Calculations on the reaction MoO2Cl2 → MoO2Cl* + Cl* (dissociative adsorption) on bare Si(100) surface with buckled (asymmetric) dimers ordered p(2×2) (slab model with a 1.18 nm² lateral cell) with HSE06-D3(BJ)//r²SCAN+rVV10 (remark: not checked against measurements; a more strongly bound state lies off this path; an electron probably moves on adsorption; the surface has already gained unpaired spins) yield an adsorption energy before reaction (negative if bound) of -2.92 eV.